[r2SCAN+D3(BJ)] trigonal ordered GaTe0.5Se0.5 (space group No. 164), freestanding sheet, number of layers: 3 (remark: doubtful): electron affinity (EA) = 3.86 eV
[PBE+D3(BJ)] trigonal Pt3SSe5 (space group No. 157), freestanding sheet, 1-layer-thick film (remark: doubtful): electron affinity (EA) = 4.40 eV
[PBEsol+D3(BJ)] trigonal Zn2PBr (space group No. 156), freestanding sheet, 1-layer-thick film (remark: doubtful): electron affinity (EA) = 3.87 eV
[HSE06@PBE] ordered Ba0.5Sr0.5O, (11-20) thin film, around 8 Å thick, {110} surface in the parent cubic setting, substitutional Ca on the outermost Ba sites: electron affinity (EA) = 1.30 eV
[PBE0@PBE] MoW3S4Te4, freestanding sheet (remark: doubtful): electron affinity (EA) = 4.02 eV
[r²SCAN] Cs2YAgF6 (space group Fm-3m), (110) surface, 13.3 Å film: electron affinity (EA) = 2.84 eV
[r²SCAN] InTe, sheet: electron affinity (EA) = 3.65 eV
[r2SCAN+D4] PdF2-type magnesium fluoride(0 0 1) slab, 10.0 Å thick: electron affinity (EA) = 2.41 eV
[HSE06] ZnTe (space group F-43m), (110) surface, 4.3 Å film: electron affinity (EA) = 2.60 eV; vs experiment: ZnTe (F-43m): electron affinity = 3.5 eV (approximate value)
[PBE] beta-germanium nitride(0001) slab (space group No. 176), 4.7 Å thick: electron affinity (EA) = 5.70 eV
[r²SCAN] rhombohedral ordered GaAs0.5Sb0.5(11-20) slab (space group No. 160), 6.3 Å thick: electron affinity (EA) = 4.71 eV
[PBE] AgP2VSe6 (space group C2), sheet, 1 layer: electron affinity (EA) = 4.93 eV